| compound | method | remark | thermochemical reaction threshold ΔE(0 K) [eV] |
|---|---|---|---|
| gas-phase electron-impact dissociative ionization SiH$_2$Cl$_2$ + e⁻ → H⁺ + SiHCl$_2$ + 2e⁻ | CCSD(T)//ωB97X-D3(BJ) | not checked against measurements | 17.51 |
| gas-phase dissociative ionization e⁻ + SnH3(vinyl) → SnH2(vinyl) + H⁺ + 2 e⁻ | PBE0-D3(BJ)//ωB97X-D3(BJ) | not checked against measurements | 16.70 |